Simulation summary

Pt$_6$CoPdSi$_8$ (No. 6) by DFT (PBE) (remark: doubtful: it includes the strain energy of another functional's geometry) → excess enthalpy over a mechanical mixture of P21/m Pt$_3$PdSi$_4$ and P21/m Pt$_3$CoSi$_4$ 2.198 meV/atom